Calculated properties

palmierite-type Nb2Ba3O8, biaxial ε_∥ = +1%, (0001) plane; PET-OMat-S+D3(BJ) (machine-learned potential); strain energy: 1.017 meV atom⁻¹; average of the two in-plane principal stresses (tension taken as positive): 0.901 GPa
AlGaSe2 (I4/mcm), biaxial ε_∥ = +0.5%, (001) plane; GGA-PBEsol; strain energy: 0.175 meV atom⁻¹; average of the two in-plane principal stresses (tension taken as positive): 0.336 GPa